Calculated properties

Q: What does r2SCAN+rVV10 give for a free-standing rhombohedral (R3) HfO2(111) slab with 5 cation layers (indexed on a 5.1 × 5.1 × 5.1 Å cell, 1×2 cell, with 1 × (O²⁻ added on the positive face and O²⁻ taken off on the negative face) per 88 Å² cell, faces named by its polarization as cut) (remark: not checked against measurements; the film left that phase as it relaxed, and what it became depends on the search)?
A: The average cation Bader charge in cation layer 1 (counted from the positive polar surface) is 2.63 e, the average cation Bader charge in cation layer 2 (counted from the positive polar surface) is 2.66 e, the average cation Bader charge in cation layer 3 (counted from the positive polar surface) is 2.66 e, the average cation Bader charge in cation layer 4 (counted from the positive polar surface) is 2.66 e and the average cation Bader charge in cation layer 5 (counted from the positive polar surface) is 2.63 e.

Q: What does r2SCAN+rVV10 give for a polar o-phase (Pca21) ZrO2 (111) film with 3 layers of metal ions and vacuum on both sides (polar c axis, 46 Å² surface cell with 4 H2O adsorbed per face and 1 H⁺ moved from the P+ face to the P− face) (remark: not checked against measurements)?
A: The average cation Bader charge in cation layer 1 (counted from the positive polar surface) is 2.68 e, the average cation Bader charge in cation layer 2 (counted from the positive polar surface) is 2.68 e and the average cation Bader charge in cation layer 3 (counted from the positive polar surface) is 2.68 e.